First-principles data

[PBEsol] ZnZr₄N₆ (No. 12): ρ = 6.05 g/cm^3, energy above the lowest-energy combination of other phases = 7 meV/atom
[r2SCAN] CrMnSi4 (P6222): ρ = 5.23 g/cm^3
[r2SCAN+rVV10] LiSiSe (No. 164): ρ = 3.08 g/cm^3, energy above the lowest-energy combination of other phases = 129 meV/atom, E_coh per atom = 3.79 eV atom⁻¹
[r2SCAN] Cu₃NiO₆ (No. 65): ρ = 5.90 g/cm^3, energy above the lowest-energy combination of other phases = 107 meV/atom, E_coh per atom = 3.97 eV atom⁻¹, DOS(E_F) = 0.19 per eV per atom
[r2SCAN] La3SnO6 (R-3): ρ = 5.99 g/cm^3, energy above the lowest-energy combination of other phases = 104 meV/atom, E_coh per atom = 6.34 eV atom⁻¹
[r2SCAN] MnSi₃P₅ (No. 1): ρ = 3.42 g/cm^3, energy above the lowest-energy combination of other phases = 64 meV/atom, E_coh per atom = 4.01 eV atom⁻¹
[r2SCAN+rVV10] YPd₂Au (No. 123): ρ = 11.80 g/cm^3, energy above the lowest-energy combination of other phases = 9 meV/atom, E_coh per atom = 5.13 eV atom⁻¹, DOS(E_F) = 0.17 per eV per atom
[r2SCAN] Fe2Pd (I4/mmm): ρ = 9.15 g/cm^3, energy above the lowest-energy combination of other phases = 45 meV/atom, E_coh per atom = 4.52 eV atom⁻¹, DOS(E_F) = 0.81 per eV per atom
[r2SCAN] Ti₄Ta₃N₈ (No. 212): ρ = 9.04 g/cm^3, E_coh per atom = 6.99 eV atom⁻¹, DOS(E_F) = 0.419 per eV per atom
[r2SCAN+rVV10] (OF2)(PF5) (C2/m): ρ = 2.55 g/cm^3, energy above the lowest-energy combination of other phases = 34 meV/atom, E_coh per atom = 3.29 eV atom⁻¹
[r2SCAN] Li3In2AlTe6 (I-42d): ρ = 4.47 g/cm^3, energy above the lowest-energy combination of other phases = 0 meV/atom, E_coh per atom = 3.04 eV atom⁻¹
[r2SCAN] Sc₂O (No. 224): ρ = 3.16 g/cm^3, E_coh per atom = 5.59 eV atom⁻¹, DOS(E_F) = 0.828 per eV per atom
[r2SCAN] Nb5As4 (I4/m): ρ = 7.46 g/cm^3, energy above the lowest-energy combination of other phases = 30 meV/atom, E_coh per atom = 5.56 eV atom⁻¹, DOS(E_F) = 0.34 per eV per atom
[r2SCAN] MgPo2 (Pnnm): ρ = 7.25 g/cm^3, energy above the lowest-energy combination of other phases = 69 meV/atom, E_coh per atom = 2.48 eV atom⁻¹
[PBEsol] Hf₅OsGe₃ (No. 193): ρ = 13.15 g/cm^3, energy above the lowest-energy combination of other phases = 205 meV/atom, DOS(E_F) = 0.58 per eV per atom
[r2SCAN] Mg₅ZnSn₆Sb₁₂ (No. 1): ρ = 4.77 g/cm^3, energy above the lowest-energy combination of other phases = 8 meV/atom, E_coh per atom = 2.70 eV atom⁻¹